Simulation summary

At the PBEsol ΔSCF on r²SCAN+rVV10 geometries level, a surface Hf atom (bonded to 6 O, and to C of the adsorbate; 1.1 Å below the adsorbate-free surface's top heavy atom) beside reacted AlMe2(OiPr) (split into C4H10AlO (on Hf and O) and CH3 (on Hf)) on bare monoclinic HfO2(001) (coverage 0.95 per nm²) (remark: its lab check passed, but had no case like this; the surface is metastable, as it has a lower form; its calibration, in a metal, may not carry over; other products may be lower; less sure for a transition metal in a compound) shows a BE(Hf 4f7/2) relative to E_vac of the surface prior to adsorption (single-line experimental calibration) of 21.65 eV.
According to DD-r²SCAN, Hf incorporated on the Al sublattice in θ-aluminum oxide (6-coordinate Al site, mean Al–O bond length 1.93 Å, spin-only moments 1 μB (charge 0) and 0 μB (charge -1)) has a ΔQ (0/-1) of 2.84 amu^½ Å and a largest shift in atomic position between the relaxed 0 and -1 charge states of 0.29 Å.
According to ωB97M-V/SMD//B3LYP-D4 with 12 explicit outer waters, the water-solvated [Mo(C6H6O7)(OH)2(H2O)] complex (octahedral, triplet, ligand bound by 1 alcohol OH and 2 carboxyl O, protonated at carboxyl O and coordinated alcohol O; ligand, in any protonation state: citrate) has a sum of IAO charges on the outer-shell water molecules of 0.23 e.
At the r²SCAN level, an O vacancy with added S near the interface of amorphous Al2O3 on β-Ga2O3(-201) (1.1 Å into the β-Ga2O3 from interface 1) (remark: one site in one model; shallow levels aren't counted) shows a stable charge state q for E_F at valence-band maximum of β-Ga2O3 of 2 e and a thermodynamically stable charge state with Fermi level at the conduction band edge of β-Ga2O3 of 0.00 e.
According to RPBE//r²SCAN+rVV10, the reaction HCl(g) → HCl(surface, split or whole) on Ge(111) terminated with 1 ML H (one per top Ge atom) and loaded with 1.6 HCl/nm² (1.25 nm^2 surface supercell) (remark: r2SCAN+rVV10 missed its lab check on metals; a rebuilt layer, which a real surface needn't reach) has a mean energy change of the reaction on going from zero to this coverage of 0.08 eV and an interval-averaged reaction energy (coverage from 0.8/nm² to the current coverage) of -0.10 eV.
At the transition-state theory with Eckart tunneling on CCSD(T)//ωB97X-D3(BJ) level, the gas-phase ligand exchange GeH4 + AlI3 → GeH3I + AlHI2 (remark: not checked against measurements; its basis overbinds saddles with such heavy atoms, so the barrier is probably too low) shows a log10 of the bimolecular rate constant in cm³/(molecule·s) at 100 °C (high-pressure limit) of -26.2, a log10 of the bimolecular rate constant in cm³/(molecule·s) at 200 °C (high-pressure limit) of -23.4, a log10 of the bimolecular rate constant in cm³/(molecule·s) at 300 °C (high-pressure limit) of -21.6 and a log10 of the bimolecular rate constant in cm³/(molecule·s) at 400 °C (high-pressure limit) of -20.3.
According to rev-vdW-DF2, the elementary step BH3(ad) → BH2(ad) + H(ad) on acac-modified Rh(211) (ligand density 1.7 nm⁻²) (1.78 nm² cell, acac: acetylacetonate) (remark: not checked against measurements; an adsorbed state may be short-lived) has a reaction energy relative to isolated adsorbed species, without coadsorbate interactions of -0.40 eV.
At the r²SCAN level, an O atom (bonded to 4 In; 3.19 Å from the defect) at an O vacancy (charge 0; the missing O was bonded to 3 In; nearest metals In at 1.7 Å, In at 1.8 Å, In at 2.1 Å, In at 3.5 Å and In at 3.8 Å) in amorphous In-Zn-O with In:Zn = 5:1 (remark: such values missed their lab check; a learned potential made the glass; it may ionize in a larger cell) shows a ¹⁷O QCC (C_Q) of 1.86 MHz and an electric field gradient asymmetry parameter of 0.61.
According to r²SCAN+rVV10, the antipolar Pbca phase of Hf0.5Zr0.5O2 with Sr substituted on 3.12% of the cation sites and 1.56% of the O sites vacant for charge compensation (on a (001) polar-phase template at -1% epitaxial strain, in its own energetically favored orientation, one Zr16Hf15SrO63 quasirandom configuration) has an effective coordination number around Sr of 6.3, an average bond length of Sr of 2.446 Å, an effective coordination number around Hf of 6.7, an average bond length of Hf of 2.122 Å, an effective coordination number around Zr of 6.7 and an average bond length of Zr of 2.141 Å.
According to binary-encounter-Bethe (BEB) theory on G0W0 levels//ωB97X-D3(BJ), gaseous Rh(acac)(C2H4) (name: (acetylacetonato)(ethylene)rhodium) (remark: not checked against measurements) has an electron-impact ionisation rate coefficient for Maxwellian electrons at kT = 2 eV of 1.7e-15 m³/s, an electron-impact ionisation rate coefficient for Maxwellian electrons at kT = 3 eV of 9.7e-15 m³/s, an electron-impact ionisation rate coefficient for Maxwellian electrons at kT = 5 eV of 5e-14 m³/s and an electron-impact ionisation rate coefficient for Maxwellian electrons at kT = 10 eV of 2.3e-13 m³/s.
According to HISS, a Si vacancy with added 2 H near the interface of pseudomorphic Si0.75Ge0.25 on Si(001) (at a depth of 3.4 Å in the Si0.75Ge0.25 from interface 1) (remark: one site in one model; not checked against measurements) has an energy released on binding 2 free H atoms at constant charge -2 of 5.35 eV, an E_b relative to 2 isolated H atoms (E_b > 0 if bound), E_F at the valence band maximum of Si0.75Ge0.25 of 6.37 eV and an energy released on binding 2 free H atoms, E_F = E_CBM of Si0.75Ge0.25 of 5.56 eV.
According to r²SCAN, B on N's site in BN (space group F-43m) (net spin 2 μB at charge 0 and 1 μB at charge -1) (remark: the spin is unsure; such energies were too low in their lab check) has a vertical transition energy for radiative electron capture, initial charge state 0 of 2.22 eV, a Franck-Condon photoionization energy for electron release from charge -1 of 3.67 eV, a vertical luminescence energy for valence-band hole capture, initial defect charge -1 of 1.32 eV and a Franck-Condon photoionization energy for hole release from charge 0 of 2.78 eV.
At the PBEsol ΔSCF on HSE06 geometries level, an O atom (bonded to 3 Al at 1.79 to 1.94 Å; 4.3 Å from the defect's centre; 4.4 Å into the amorphous Al2O3 from the other interface) at an O vacancy (charge +2; 3.3 Å into the amorphous Al2O3 from the interface) in a stack of a-Al2O3-coated a-In3GaZn2O8 (remark: atoms' shifts narrowly missed their lab check; one small model of the interface; includes a wider rearrangement of the stack) shows an O 1s chemical shift from the average binding energy in the bulk-like region of the amorphous Al2O3 in the absence of the defect of 0.91 eV, a ΔE_init(O 1s) relative to the mean binding energy inside defect-free a-Al2O3 of 1.12 eV and a total minus initial-state O 1s BE shift, both measured from the mean line inside the amorphous Al2O3 with the defect absent of -0.21 eV.
According to LAK on r²SCAN geometries, an O atom (bonded to 2 Ga and 1 Zn; 3.45 Å from the defect) at an O vacancy (charge 0; the missing O was bonded to 3 Ga; nearest metals Ga at 1.6 Å, Ga at 1.7 Å, Ga at 2.4 Å, Zn at 3.0 Å and Zn at 3.4 Å) in amorphous Ga-Zn-O with Ga:Zn = 1:1 (remark: such values missed their lab check; a learned potential made the glass) has a ¹⁷O QCC (C_Q) of 4.44 MHz.
At the RPBE//r²SCAN+rVV10 level, the reaction Ga-N-H* + Ti(NMe2)4 → Ga-N-Ti(NMe2)3* + HNMe2 (next cycle's ligand exchange; following N-H* + GaMe3 → N-GaMe2* + CH4 and then N-GaMe2* + NH3 → N-GaMe(NH2)* + CH4 and then N-GaMe(NH2)* + NH3 → N-Ga(NH2)2* + CH4; the grafted Ga is bonded to one N and one NH2 of the surface) on (0001)-oriented beta-Si3N4 with surface concentrations of 6.0 NH2/nm2 and 6.0 NH/nm2 (slab area 1.50 nm² per cell) (remark: not checked against measurements) shows an adsorption energy prior to reaction (negative values indicate binding) of 0.94 eV, a ΔE_rxn (separated reactants → separated products) of 0.47 eV, an overall reaction energy at the most favourable site found (isolated reactants → isolated products) of 0.29 eV, an E(adsorbed products before desorption) − E(separated reactants) of 1.07 eV and an energy required to desorb the gaseous product of -0.60 eV.
At the ωB97X-D3(BJ) level, the reactant complex of the gas-phase protolysis Ta(CH3O)Br4 + CH3OH → Ta(CH3O)2Br3 + HBr (singlet) shows a hydrogen–bromine distance for the bond that the reaction forms of 2.55 Å and a H–Br Mayer BO (bond made in the reaction) of 0.03.
According to HSE06, an In dangling bond (backed by two As and one O) near the interface of HfO2 on In-terminated InAs(001) (0.3 Å into the InAs from interface 1, the upper cation-terminated (001) face of InAs against HfO2, total charge 0, reaction: In• + HCl → In-Cl + H) (remark: one path at one site in one model; the released atom ends up bonded, not free; an end point may not be fully relaxed; not checked against measurements) has a forward activation energy of 0.09 eV.
According to r²SCAN, an O atom (bonded to 1 In, 1 Ga and 2 Zn; 3.97 Å from the defect) at an O vacancy holding one H (charge -1; as H on metal; the missing O was bonded to 2 In, 1 Ga and 1 Zn; nearest metals Zn at 2.0 Å, Ga at 2.1 Å, In at 2.3 Å, In at 2.5 Å and In at 3.2 Å) in amorphous mixed oxide of indium, gallium and zinc in the atomic proportions 3:1:1 (remark: such values missed their lab check; a learned potential made the glass; it may ionize in a larger cell; metals trap two of the electrons, and in HSE06 such forms are almost never as stable as charge +1) has a ¹⁷O QCC (C_Q) of 2.83 MHz and an electric field gradient asymmetry parameter of 0.16.
According to r²SCAN, Rh migration by the vacancy mechanism in WSi2 (space group I4/mmm) (on Si's site, paired with a vacancy of Si) has a Q_Bader(Rh), lowest-energy state of -0.55 e, a magnetic moment of Rh in the lowest-energy state of 0 μ_B, a ΔV_rel (ground state) of 0.7 Å³, a nearest rhodium-tungsten separation in the lowest-energy state of 2.51 Å and a nearest rhodium-silicon separation in the lowest-energy state of 2.53 Å.
At the PBEsol level, the band of the rock of CH3 bonded to C (the highest in wavenumber of 5 such; 3 modes per cell) at the reacting site after the step O-H* + Hf(OiPr)4 → O-Hf(OiPr)3* + iPrOH on α-cristobalite SiO2(101) with 4.9 single silanols per nm² (1.6 nm² cell) (remark: such values missed their lab check in r2SCAN+rVV10; another conformer than in r2SCAN+rVV10; the product may have lower forms) shows an intensity-weighted mean harmonic frequency of 1141 cm^-1.
At the HSE06 on r²SCAN geometries level, an O atom (bonded to 2 In and 1 Zn; 3.47 Å from the defect) at interstitial H (charge -1; as a hydroxyl; nearest metals Ga at 2.3 Å, In at 2.3 Å, In at 2.6 Å, In at 2.9 Å and Ga at 2.9 Å) in amorphous mixed oxide of indium, gallium and zinc in the atomic proportions 3:2:1 (remark: such values missed their lab check; a learned potential made the glass; it may ionize in a larger cell; metals trap two of the electrons, and in HSE06 such forms are almost never as stable as charge +1) shows a ¹⁷O QCC (C_Q) of 4.38 MHz.
At the level of a mean-field microkinetic model on RPBE//rev-vdW-DF2 (worse than guessing on published processes), thermal atomic layer deposition of Ir on Ir(211) using (η5-cyclopentadienyl)(η4-1,3-butadiene)iridium, then O2, then H2 (doses: 10 Pa for 2 s then 100 Pa for 10 s then 100 Pa for 10 s, with 5 s purges) (remark: this model missed its lab check; every site acts as a step edge in the model; the precursor already loosens a ligand as it lands; the model has no sink for the precursor's carbon, so any that stays limits growth; self-limited growth; not yet steady) shows a net Ir deposition per ALD cycle at 100 °C of 2.4 atoms/nm².
According to rev-vdW-DF2//r²SCAN+rVV10, the reaction Sr* + 2 F* + 2 NH3(g) → Sr vacancy + Sr(NH2)2(g) + 2 HF(g) at a top Sr atom (originally bonded to 7 F) on SrF2 (111) (1.29 nm^2 surface supercell) (remark: r2SCAN+rVV10 missed its lab check on which materials etch) has an overall reaction energy, normalized per atom removed of 9.53 eV.
According to HSE06, Fe incorporated on the Y sublattice in cubic yttria (space group Ia-3) (charge 0, spin 5/2, on the Y site with 6 O at a mean 2.28 Å, about S6 symmetry, nucleus: O with 1 Fe at 2.13 Å and 3 Y at 2.27 to 2.32 Å, 2.13 Å from the atom with the most spin, mean of 6 alike) has a principal component of A(¹⁷O) with the smallest absolute value of -6.83 MHz, an oxygen-17 hyperfine interaction tensor eigenvalue with the middle absolute value of -7.05 MHz, a ¹⁷O A-tensor eigenvalue of largest magnitude of -14.1 MHz and a core correction A_1c to the ¹⁷O Fermi-contact hyperfine coupling of 2.82 MHz.